Simulation summary

Q: What does r²SCAN give for near-interfacial F_i defect in an a-Al₂O₃/a-InGaZn₄O₇ stack (interface 1, 0.3 Å into a-Al₂O₃, charge +3: bonded to 2 Al, charge -1: bonded to 1 Al + 1 Zn) (remark: one site in one model; shallow levels aren't counted; a charge that is stable in HSE06 wasn't tried in r2SCAN)?
A: The equilibrium charge state for E_F = E_VBM of a-InGaZn₄O₇ is 0.00 e and the stable charge state with the Fermi level at the conduction band minimum of a-InGaZn₄O₇ is -1 e.